Calculated properties

According to PBEsol, a neutral Va(Ti) center in TaTi4C5 (space group I4/m) (30-atom simulation cell, with respect to the elemental phases) has a defect formation energy of 8.3 eV.

According to LDA, a neutral Va(In) center in Au3In (space group Pm-3m) (32-atom host supercell, Au-rich regime) (remark: doubtful: it includes the strain energy of another functional's geometry) has a defect formation energy of 1.5 eV.